DFT results

Calculations on rhombohedral Zr4Se7S (space group R3m, No. 160) with evGW0@r²SCAN yield a calculated band gap of 0.78 eV.
With r²SCAN+rVV10, we obtain for nitrogen on the oxygen site (NO) in double perovskite Ba2LaIrO6 (space group R-3, No. 148) (1-in-18 replacement) a density of states within about 0.4 eV of the Fermi level of 0.318 states/eV per atom, a spin polarisation near the Fermi level of -39.10 %, a net spin moment of the cell of 5.551 μB and a largest spin moment on one atom of 1.064 μB.
With vdW-DF-cx, we obtain for the (110) surface of Sc5PtAu4 (space group P4/mmm) (7.1 Å film) a work function of 3.01 eV.
Calculations on orthorhombic Sr4Mg3 (space group Cmmm, No. 65) with HSE12 yield a density of states within about 0.4 eV of the Fermi level of 0.825 states/eV per atom.